First-principles data

Q: What does r²SCAN with semicore states give for an O atom (bonded to 3 Ga at 1.80 to 1.89 Å) in amorphous Ga2O3 (melt-quench model no. 8, without defects) (remark: such values missed their lab check; a learned potential made the glass)?
A: The ¹⁷O C_Q is 4.47 MHz.

Task: estimate the LAK on r²SCAN geometries result for an O atom (bonded to 3 Ga at 1.84 to 1.93 Å) in amorphous ternary oxide containing gallium and zinc in a mole ratio of 1 to 1 (melt-quench model no. 4, without defects) (remark: such values missed their lab check; a learned potential made the glass).
Answer: ¹⁷O C_Q 5.56 MHz

Q: What does HSE06 on r²SCAN geometries give for an O atom (bonded to 2 In and 1 Zn; 2.97 Å from the defect) at an O vacancy with one H 2.2 Å away (charge -1; as H on metal; the missing O was bonded to 1 In, 1 Ga and 2 Zn; the metals nearest to the vacant site are Zn at 1.4 Å, Ga at 1.5 Å, Zn at 2.0 Å, In at 2.4 Å and Zn at 3.4 Å) in a-In–Ga–Zn–O with cation ratio In:Ga:Zn = 4:2:3 (remark: such values missed their lab check; a learned potential made the glass; it may ionize in a larger cell; metals trap two of the electrons, and in HSE06 such forms are almost never as stable as charge +1)?
A: The ¹⁷O C_Q is 5.43 MHz.

Task: estimate the LAK on r²SCAN geometries result for an O atom (of a hydroxyl; neighbours Ga at 1.84 Å (which has 4 O), Zn at 2.11 Å (5 O); H at 0.989 Å; 0.99 Å from the defect) at an O vacancy holding two H (charge +2; as one H on metal and a hydroxyl; the missing O was bonded to 2 Ga and 1 Zn; nearest metals Ga at 1.7 Å, Zn at 2.1 Å, Ga at 2.9 Å, Ga at 3.1 Å and Zn at 3.3 Å) in a-In–Ga–Zn–O with cation ratio In:Ga:Zn = 1:2:1 (remark: such values missed their lab check; a learned potential made the glass; includes a lasting rearrangement of the glass).
Answer: ¹⁷O C_Q 5.68 MHz and quadrupolar asymmetry parameter ηQ 0.84

Task: estimate the DFT-r2SCAN result for an O atom (bonded to 2 In and 2 Zn; 3.98 Å from the defect) at two interstitial H from a split H2 (charge 0; as one H on metal and a hydroxyl; the metals nearest to either H are In at 1.7 Å, Zn at 2.4 Å, Zn at 2.4 Å, In at 2.8 Å and Zn at 3.4 Å) in low-density non-crystalline InGaZnO4 (mass density 4.75 g/cm³) (remark: such values missed their lab check; a learned potential made the glass; the structure isn't a minimum in HSE06).
Answer: ¹⁷O C_Q -1.57 MHz and quadrupolar asymmetry parameter ηQ 0.69

Q: What does HSE06 on r²SCAN geometries give for an O atom (bonded to 4 Zn; 3.78 Å from the defect) at interstitial H (charge +1; as a hydroxyl; nearest metals Zn at 2.3 Å, Zn at 2.4 Å, In at 2.5 Å, In at 2.7 Å and Zn at 2.9 Å) in amorphous ternary oxide containing indium and zinc in a mole ratio of 1 to 5 (remark: such values missed their lab check; a learned potential made the glass)?
A: The ¹⁷O C_Q is 2.00 MHz.

Q: What does DFT-r2SCAN give for an O atom (bonded to 3 In; to 4 In without the defect; 2.64 Å from the defect) at an O vacancy (charge +2; the missing O was bonded to 4 In; nearest metals In at 2.3 Å, In at 2.5 Å, In at 2.5 Å, In at 3.1 Å and In at 3.6 Å) in a-In–Ga–Zn–O with cation ratio In:Ga:Zn = 10:1:1 (remark: such values missed their lab check; a learned potential made the glass; the sign means little, as η is near 1)?
A: The ¹⁷O C_Q is -3.84 MHz and the quadrupolar asymmetry parameter ηQ is 0.93.

Q: What does LAK on r²SCAN geometries give for an O atom (bonded to 2 In and 2 Zn at 1.98 to 2.22 Å) (the lower in coupling of 2 such) in amorphous In-Zn oxide (In:Zn = 1:2) (defect-free, quenched sample 7) (remark: such values missed their lab check; a learned potential made the glass)?
A: The ¹⁷O C_Q is 1.91 MHz.

Q: What does r²SCAN with semicore states give for an O atom (bonded to 4 In at 2.14 to 2.30 Å) in amorphous ternary oxide containing indium and zinc in a mole ratio of 5 to 1 (melt-quench model no. 6, without defects) (remark: such values missed their lab check; a learned potential made the glass)?
A: The ¹⁷O C_Q is 1.35 MHz.

Task: estimate the r²SCAN with semicore states result for an O atom (bonded to 1 In and 2 Ga at 1.81 to 2.13 Å) in amorphous In-Ga oxide (In:Ga = 3:1) (defect-free, quenched sample 8) (remark: such values missed their lab check; a learned potential made the glass).
Answer: ¹⁷O C_Q 6.12 MHz

Task: estimate the r²SCAN with semicore states result for an O atom (bonded to 2 In and 1 Ga at 1.78 to 2.14 Å) in amorphous ternary oxide containing indium and gallium in a mole ratio of 2 to 1 (melt-quench model no. 8, without defects) (remark: such values missed their lab check; a learned potential made the glass).
Answer: ¹⁷O C_Q 5.28 MHz

Q: What does LAK on r²SCAN geometries give for an O atom (bonded to 1 In and 2 Ga; 2.61 Å from the defect) at an O vacancy holding one H (charge -1; as H on metal; the missing O was bonded to 3 Ga; nearest metals Ga at 1.6 Å, Ga at 1.7 Å, Ga at 2.1 Å, Ga at 3.4 Å and Ga at 3.5 Å) in a-In–Ga–Zn–O with cation ratio In:Ga:Zn = 1:4:1 (remark: such values missed their lab check; a learned potential made the glass; metals trap two of the electrons, and in HSE06 such forms are almost never as stable as charge +1)?
A: The ¹⁷O C_Q is 4.70 MHz.

Q: What does HSE06 on r²SCAN geometries give for an O atom (bonded to 4 Zn; 2.72 Å from the defect) at an O vacancy holding one H (charge +1; as H on metal; the missing O was bonded to 4 Zn; nearest metals Zn at 1.7 Å, Zn at 1.9 Å, Zn at 2.1 Å, Zn at 2.4 Å and Zn at 3.4 Å) in amorphous ternary oxide containing gallium and zinc in a mole ratio of 1 to 2 (remark: such values missed their lab check; a learned potential made the glass)?
A: The ¹⁷O C_Q is 3.62 MHz.

Task: estimate the r²SCAN with semicore states result for an O atom (bonded to 1 In and 2 Ga at 1.88 to 2.01 Å) in amorphous ternary oxide containing indium and gallium in a mole ratio of 1 to 5 (melt-quench model no. 7, without defects) (remark: such values missed their lab check; a learned potential made the glass).
Answer: ¹⁷O C_Q 5.08 MHz

Task: estimate the LAK on r²SCAN geometries result for an O atom (bonded to 3 In and 1 Ga; 2.86 Å from the defect) at an O vacancy holding two H (charge +2; as one H on metal and a hydroxyl; the missing O was bonded to 2 In and 1 Ga; nearest metals In at 2.0 Å, In at 2.1 Å, Ga at 2.8 Å, Ga at 3.0 Å and Ga at 3.4 Å) in a-In–Ga–Zn–O with cation ratio In:Ga:Zn = 3:2:1 (remark: such values missed their lab check; a learned potential made the glass).
Answer: ¹⁷O C_Q 3.34 MHz

Task: estimate the HSE06 on r²SCAN geometries result for an O atom (bonded to 3 Zn; 2.94 Å from the defect) at an O vacancy holding one H (charge -1; as H on metal; the missing O was bonded to 1 Ga and 2 Zn; nearest metals Ga at 1.5 Å, Zn at 1.5 Å, Zn at 1.9 Å, Zn at 3.1 Å and Zn at 3.2 Å) in amorphous ternary oxide containing gallium and zinc in a mole ratio of 1 to 5 (remark: such values missed their lab check; a learned potential made the glass; it may ionize in a larger cell; metals trap two of the electrons, and in HSE06 such forms are almost never as stable as charge +1).
Answer: ¹⁷O C_Q 2.26 MHz

Q: What does LAK on r²SCAN geometries give for an O atom (bonded to 1 In and 3 Zn at 1.98 to 2.16 Å) in amorphous In-Ga-Zn oxide (In:Ga:Zn = 1:1:4) (defect-free, quenched sample 6) (remark: such values missed their lab check; a learned potential made the glass)?
A: The ¹⁷O C_Q is -1.86 MHz.

Task: estimate the DFT-r2SCAN result for an O atom (bonded to 2 In and 1 Zn; 2.82 Å from the defect) at an O vacancy (charge +2; the missing O was bonded to 2 In and 2 Zn; nearest metals Zn at 2.4 Å, In at 2.6 Å, Zn at 2.6 Å, In at 2.7 Å and In at 3.3 Å) in a-In–Ga–Zn–O with cation ratio In:Ga:Zn = 5:1:3 (remark: such values missed their lab check; a learned potential made the glass; includes a lasting rearrangement of the glass).
Answer: ¹⁷O C_Q 6.05 MHz and quadrupolar asymmetry parameter ηQ 0.32

Q: What does r²SCAN with semicore states give for an O atom (bonded to 1 In, 2 Ga and 1 Zn at 1.86 to 2.15 Å) in a-In–Ga–Zn–O with cation ratio In:Ga:Zn = 4:1:1 (melt-quench model no. 6, without defects) (remark: such values missed their lab check; a learned potential made the glass)?
A: The ¹⁷O C_Q is -2.05 MHz.

Q: What does HSE06 on r²SCAN geometries give for an O atom (bonded to 1 Ga and 2 Zn; 2.67 Å from the defect) at an O vacancy holding two H (charge 0; as two H on metals; the missing O was bonded to 2 In and 1 Ga; nearest metals Ga at 1.8 Å, In at 2.1 Å, In at 2.5 Å, Ga at 3.0 Å and Zn at 3.0 Å) in a-In–Ga–Zn–O with cation ratio In:Ga:Zn = 2:3:1 (remark: such values missed their lab check; a learned potential made the glass)?
A: The ¹⁷O C_Q is 5.99 MHz.

Task: estimate the LAK on r²SCAN geometries result for an O atom (bonded to 1 Ga and 2 Zn at 1.84 to 2.03 Å) in a-In–Ga–Zn–O with cation ratio In:Ga:Zn = 5:1:6 (melt-quench model no. 7, without defects) (remark: such values missed their lab check; a learned potential made the glass).
Answer: ¹⁷O C_Q 2.27 MHz

Task: estimate the LAK on r²SCAN geometries result for an O atom (bonded to 2 Ga and 2 Zn; 2.74 Å from the defect) at an O vacancy holding one H (charge +1; as H on metal; the missing O was bonded to 2 Ga and 1 Zn; nearest metals Ga at 1.7 Å, Zn at 2.0 Å, Ga at 2.5 Å, Zn at 2.9 Å and Ga at 3.1 Å) in amorphous ternary oxide containing gallium and zinc in a mole ratio of 2 to 1 (remark: such values missed their lab check; a learned potential made the glass; includes a lasting rearrangement of the glass).
Answer: ¹⁷O C_Q -3.87 MHz

Q: What does LAK on r²SCAN geometries give for an O atom (bonded to 1 In and 2 Ga at 1.82 to 2.03 Å) in amorphous ternary oxide containing indium and gallium in a mole ratio of 1 to 2 (melt-quench model no. 8, without defects) (remark: such values missed their lab check; a learned potential made the glass)?
A: The ¹⁷O C_Q is 4.97 MHz.

Q: What does LAK on r²SCAN geometries give for an O atom (bonded to 1 In, 1 Ga and 2 Zn; 2.92 Å from the defect) at interstitial H (charge -1; as a hydroxyl; nearest metals Ga at 2.4 Å, Zn at 2.4 Å, In at 2.7 Å, Ga at 3.0 Å and Ga at 3.0 Å) in a-In–Ga–Zn–O with cation ratio In:Ga:Zn = 1:3:2 (remark: such values missed their lab check; a learned potential made the glass; metals trap two of the electrons, and in HSE06 such forms are almost never as stable as charge +1)?
A: The ¹⁷O C_Q is -2.23 MHz.

Task: estimate the LAK on r²SCAN geometries result for an O atom (bonded to 1 Ga and 3 Zn; 2.90 Å from the defect) at an O vacancy holding one H (charge -1; as H on metal; the missing O was bonded to 1 In, 1 Ga and 1 Zn; nearest metals Zn at 1.5 Å, Ga at 1.8 Å, In at 2.0 Å, Ga at 2.7 Å and Zn at 3.5 Å) in a-In–Ga–Zn–O with cation ratio In:Ga:Zn = 2:1:1 (remark: such values missed their lab check; a learned potential made the glass; the structure isn't a minimum in HSE06; it may ionize in a larger cell; metals trap two of the electrons, and in HSE06 such forms are almost never as stable as charge +1).
Answer: ¹⁷O C_Q 2.92 MHz

Task: estimate the HSE06 on r²SCAN geometries result for an O atom (bonded to 2 In and 2 Zn; 3.52 Å from the defect) at interstitial H (charge +1; as a hydroxyl; nearest metals Zn at 2.4 Å, In at 2.6 Å, Zn at 2.8 Å, In at 2.9 Å and In at 2.9 Å) in amorphous ternary oxide containing indium and zinc in a mole ratio of 2 to 1 (remark: such values missed their lab check; a learned potential made the glass).
Answer: ¹⁷O C_Q 1.47 MHz

Q: What does LAK on r²SCAN geometries give for an O atom (bonded to 3 Ga; 3.93 Å from the defect) at an O vacancy holding one H (charge +1; as H on metal; the missing O was bonded to 3 Ga; nearest metals Ga at 1.9 Å, Ga at 2.0 Å, Ga at 2.1 Å, Ga at 3.0 Å and Ga at 3.5 Å) in amorphous ternary oxide containing gallium and zinc in a mole ratio of 5 to 1 (remark: such values missed their lab check; a learned potential made the glass)?
A: The ¹⁷O C_Q is 4.63 MHz.

Task: estimate the HSE06 on r²SCAN geometries result for an O atom (bonded to 1 In and 2 Ga; 2.68 Å from the defect) at interstitial H (charge -1; as H on metal; nearest metals In at 1.8 Å, In at 2.0 Å, Ga at 3.2 Å, Zn at 3.3 Å and Ga at 3.5 Å) in a-In–Ga–Zn–O with cation ratio In:Ga:Zn = 3:1:1 (remark: such values missed their lab check; a learned potential made the glass; usually not the lowest form at this charge).
Answer: ¹⁷O C_Q 5.84 MHz

Task: estimate the HSE06 on r²SCAN geometries result for an O atom (bonded to 1 In, 1 Ga and 1 Zn; 3.13 Å from the defect) at an O vacancy holding one H (charge +1; as H on metal; the missing O was bonded to 1 Ga and 2 Zn; nearest metals Ga at 1.9 Å, Zn at 1.9 Å, Zn at 2.5 Å, Ga at 3.3 Å and Zn at 3.4 Å) in a-In–Ga–Zn–O with cation ratio In:Ga:Zn = 1:1:2 (remark: such values missed their lab check; a learned potential made the glass).
Answer: ¹⁷O C_Q 5.71 MHz

Q: What does LAK on r²SCAN geometries give for an O atom (bonded to 1 Ga and 3 Zn at 1.86 to 2.08 Å) in a-In–Ga–Zn–O with cation ratio In:Ga:Zn = 1:3:6 (melt-quench model no. 6, without defects) (remark: such values missed their lab check; a learned potential made the glass)?
A: The ¹⁷O C_Q is -2.99 MHz.

Q: What does LAK on r²SCAN geometries give for an O atom (bonded to 3 In; 3.80 Å from the defect) at an O vacancy with one H 2.5 Å away (charge -1; as H on metal; the missing O was bonded to 3 In; the metals nearest to the vacant site are In at 1.7 Å, In at 2.0 Å, In at 2.5 Å, In at 3.3 Å and In at 4.0 Å) in amorphous In2O3 (remark: such values missed their lab check; a learned potential made the glass; it may ionize in a larger cell; metals trap two of the electrons, and in HSE06 such forms are almost never as stable as charge +1)?
A: The ¹⁷O C_Q is 3.95 MHz.

Q: What does DFT-r2SCAN give for an O atom (bonded to 2 In, 1 Ga and 1 Zn; to 2 In, 1 Ga and 2 Zn without the defect; 3.42 Å from the defect) at interstitial H (charge -1; as H on metal; nearest metals Zn at 1.6 Å, In at 1.9 Å, Zn at 2.4 Å, Zn at 2.5 Å and Ga at 2.9 Å) in amorphous In-Ga-Zn oxide (In:Ga:Zn = 2:1:3) (remark: such values missed their lab check; a learned potential made the glass; usually not the lowest form at this charge)?
A: The ¹⁷O C_Q is 2.59 MHz and the quadrupolar asymmetry parameter ηQ is 0.56.